Simulation summary

At the r²SCAN level, hafnon (HfSiO₄) shows a crystallographic density Dx of 6.95 g/cm^3 and an E_coh of 7.18 eV/atom. In experiments on it, the density is 6.97 g/cm³ (hafnon, calculated from X-ray cell, synthetic). According to r2SCAN+rVV10, MgSi2B2O8 [P-1] has a crystallographic density Dx of 3.40 g/cm^3, a decomposition energy (negative if stable) of 193 meV per atom and an E_coh of 6.30 eV/atom. At the r2SCAN+D4 level, ZrSiTe [P4/nmm] shows a crystallographic density Dx of 6.05 g/cm^3, a decomposition energy (negative if stable) of -41 meV per atom and an electronic DOS g(EF) of 0.22 per eV per atom. Measurements on it find a density of 6.309 g/cm³ (tetragonal, X-ray density from lattice parameters). At the r²SCAN level, Ga₂FeMn₃ [#8] shows a crystallographic density Dx of 7.27 g/cm^3, a decomposition energy (negative if stable) of 51 meV per atom, an E_coh of 3.47 eV/atom and an electronic DOS g(EF) of 0.64 per eV per atom.